According to r²SCAN ΔSCF on r²SCAN+rVV10 geometries, a surface O atom (bonded to 2 H and Hf; donating an H bond to O; 1.1 Å below the adsorbate-free surface's top heavy atom) beside reacted SiH3Cl (split into SiH3 (on O) and Cl (on Hf)) on OH-terminated amorphous HfO$_{2}$ (6.7 OH nm⁻²) (adsorbed at a surface density of 0.84 × 10¹⁴ per cm²) (remark: its lab check passed, but had no case like this; one small patch, and a learned potential made the glass; other products may be lower) has a core-level O 1s binding energy (from the vacuum level of the adsorbate-free surface, calibrated to one measured line) of 537.90 eV, a core-level O 1s binding-energy shift (relative to the substrate's own line) of 3.55 eV, an initial-state part of the O 1s shift (relative to the substrate's own line) of 1.87 eV and a final-state (screening) part of the O 1s shift (relative to the substrate's own line) of 1.68 eV.